Calculated properties

4H-SiC, scandium replacing carbon (ScC), lattice site of multiplicity 2 and Wyckoff letter b, bonded to 4 Si, bond lengths averaging 1.88 Å
functional: DD-RSH-CAM
shortest Sc–C bond length, q = +4: 2.16 Å
off-center distance of the Sc dopant, charge state +4: 1.54 Å
shortest Sc–C bond length, q = +3: 2.17 Å
off-center distance of the Sc dopant, charge state +3: 1.54 Å
shortest Sc–C bond length, q = +2: 2.18 Å
off-center distance of the Sc dopant, charge state +2: 1.54 Å